Task: estimate the PBEsol ΔSCF on r²SCAN+rVV10 geometries result for a surface Co atom (bonded to 9 Co, and to Cl and Mo of the adsorbate; 0.1 Å above the adsorbate-free surface's top heavy atom; one of 2 alike) beside the adsorbed product of the step MoCl3* → MoCl2* + Cl* (earlier: MoCl5 dissociates at its bond to Cl, then the fragment gives Cl to the face) on uncovered (0001) face of cobalt (coverage 1.19 × 10¹⁴ cm⁻²) (remark: its lab check passed, but had no case like this; its calibration, in a metal, may not carry over; the product may have lower forms; about the mean of a spin-split line).
Answer: Co 2p3/2 BE (vs. EF, one-point calibration to experiment) 778.19 eV

Q: What does r²SCAN ΔSCF on r²SCAN+rVV10 geometries give for a surface Co atom (bonded to 7 Si, and to Si of the adsorbate; 0.4 Å below the adsorbate-free surface's top heavy atom) beside reacted SiBr4 (split into Br2Si (on Co and Si) and 2 × Br (on Co and Si)) on Si-terminated bare CoSi2(111) surface (outermost trilayer Si-Co-Si) (coverage 0.91 × 10¹⁴ cm⁻²) (remark: its lab check passed, but had no case like this; its calibration, in a metal, may not carry over; other products may be lower)?
A: The Co 2p3/2 BE (vs. EF, one-point calibration to experiment) is 778.63 eV.